Simulation summary

Calculations on the (001) surface of CrAl8 [I4/mmm] (3.9 Å film) with r2SCAN yield a net magnetization of 0.46 μB per atom.

Calculations on B1 NdP with PBEsol yield a net magnetization of 1.49 μB per atom.

With r2SCAN, we obtain for BaAgCrTe<sub>3</sub> [P2<sub>1</sub>/m, no. 11] a net magnetization of 0.50 μB per atom.

Calculations on the IrCo(11-20) surface [P-6m2, no. 187] (slab thickness = 4.0 Å) with r2SCAN (remark: doubtful: the run may have ended in a false, metastable or unconverged electronic or spin state) yield a net magnetization of 1.25 μB per atom.

Calculations on the (110) surface of FeCoPt [I4mm] (9.5 Å film) with PBEsol yield a net magnetization of 1.64 μB per atom.

Calculations on the Co<sub>6</sub>Cu(001) surface [C2/m, no. 12] (slab thickness = 22.0 Å) with HSE06 yield a net magnetization of 1.66 μB per atom.

With PBEsol, we obtain for the Ru<sub>2</sub>CoAg(11-20) surface [P3m1, no. 156] (slab thickness = 5.4 Å) (remark: doubtful) a net magnetization of 0.32 μB per atom.

With HSEsol, we obtain for a (110) surface slab of Fe<sub>4</sub>PtNi (film thickness ~8 Å, plane indexed on the ordered lattice, Ru replacing the outermost Fe atoms) a net magnetization of 1.42 μB per atom.

With LDA, we obtain for NdSF [P4/nmm] a net magnetization of 1.00 μB per atom.

Calculations on a (001) film of CrAl2 (about 12 Å thick, with Ga for the outermost Al) with r2SCAN yield a net magnetization of 1.06 μB per atom.

Calculations on KPrS<sub>2</sub> [R-3m, no. 166] with PBEsol+D3(BJ)+U+SOC yield a net magnetization of 0.48 μB per atom.

Calculations on the Cr<sub>2</sub>AlC(11-20) surface [R-3m, no. 166] (slab thickness = 4.2 Å) with PBEsol yield a net magnetization of 0.80 μB per atom.

Calculations on the Ta<sub>2</sub>Co<sub>3</sub>Cu<sub>3</sub>(010) surface [Cm, no. 8] (slab thickness = 3.6 Å) with PBEsol yield a net magnetization of 0.22 μB per atom.

With HISS, we obtain for the FrVTe<sub>2</sub>(001) surface [C2/c, no. 15] (slab thickness = 5.6 Å) a net magnetization of 0.50 μB per atom.

With PBEsol, we obtain for a (10-10) surface slab of Ti<sub>2</sub>Rh<sub>3</sub>Cu (approx. thickness: 7 Å, orientation: {211} (parent cubic basis), substitution: Mn for outermost Cu) a net magnetization of 0.32 μB per atom.

With r2SCAN, we obtain for the Cs<sub>2</sub>CrF<sub>6</sub>(110) surface [Fm-3m, no. 225] (slab thickness = 6.3 Å) a net magnetization of 0.22 μB per atom.

With optPBE-vdW, we obtain for the (10-10) surface of CoPtCu4 [P-3m1] (4.5 Å film) a net magnetization of 0.28 μB per atom.

Calculations on the Ru<sub>2</sub>Co<sub>3</sub>Ni<sub>2</sub>(11-20) surface [R3m, no. 160] (slab thickness = 3.8 Å) with PBEsol yield a net magnetization of 0.96 μB per atom.

Calculations on the Fe<sub>2</sub>Ni<sub>5</sub>(100) surface [C2/m, no. 12] (slab thickness = 5.0 Å) with r2SCAN yield a net magnetization of 1.41 μB per atom.

Calculations on the (100) surface of CaFeNiSi2 [I-4m2] (7.7 Å film) with PBEsol yield a net magnetization of 0.12 μB per atom.

With PBEsol, we obtain for the Pd<sub>2</sub>NiAu(10-10) surface [R-3m, no. 166] (slab thickness = 4.0 Å) a net magnetization of 0.37 μB per atom.

Calculations on the Fe<sub>2</sub>CoNi(11-20) surface [R3m, no. 160] (slab thickness = 3.7 Å) with PBEsol yield a net magnetization of 2.01 μB per atom.

With r2SCAN, we obtain for MgNi5 [Cmmm] a net magnetization of 0.45 μB per atom.

With WC, we obtain for MgMnSe<sub>2</sub> [P-4m2, no. 115] a net magnetization of 1.25 μB per atom.